| crystal | system | functional | remark | result |
|---|---|---|---|---|
| Zn_Hf near the a-HfO2/a-In3GaZn2O8 interface | z = 1.7 Å into a-HfO2 (z = 0 at interface 2), bonding neighbors: 6 O | HISS | one site in one model; shallow levels aren't counted | stable charge with the Fermi level at the VBM of amorphous In3GaZn2O8 2 e; stable charge with the Fermi level at the CBM of amorphous In3GaZn2O8 -2 e |
| shorted metal-ferroelectric-metal structure of Pca2_1 Hf0.5Zr0.5O2(001) with O-terminated RuO2(100) as top and bottom electrodes | 8 cation planes thick, ordered alloy, rutile RuO2 strained to fit the film, abrupt single-domain model, polarization counted from cubic fluorite, with 1/2 O added for each outermost cation at its top interface, polarized toward the top interface, planes counted from the interface that the polarization points away from | r²SCAN+rVV10 | not checked against measurements | density of states at the Fermi level in cation plane 1 0.049 per eV per cation; density of states at the Fermi level in cation plane 2 0.0033 per eV per cation; density of states at the Fermi level in cation plane 3 0.00045 per eV per cation; density of states at the Fermi level in cation plane 4 4e-05 per eV per cation; density of states at the Fermi level in cation plane 5 4.8e-05 per eV per cation; density of states at the Fermi level in cation plane 6 0.00044 per eV per cation |
| BP (F-43m) with O on 3.12% of the P sites (1.3×10²¹ cm⁻³) | periodic array of neutral dopants, at the undoped r2SCAN lattice, site symmetry 3m, no spin-orbit coupling | LAK on r²SCAN geometries | not checked against measurements | theoretical mean energy of the majority-spin impurity band in the gap (above the valence band edge) 0.76 eV; theoretical bottom of the majority-spin impurity band in the gap (above the valence band edge) 0.62 eV; theoretical top of the majority-spin impurity band in the gap (above the valence band edge) 0.84 eV; filling of the majority-spin impurity band in the gap 100 %; share on O of the majority-spin impurity band in the gap 6 %; share on O's neighbors of the majority-spin impurity band in the gap 44 % |
| In on Ru's site in amorphous Ru50Zr50 | mean over sites | r2SCAN meta-GGA | this method missed its lab check; a learned potential made the glass; some hops differ from the host atom's; sites were chosen for an easy hop of the host's atom | activation energy of the vacancy hop relative to Ru's own (barrier difference less binding) -0.17 eV |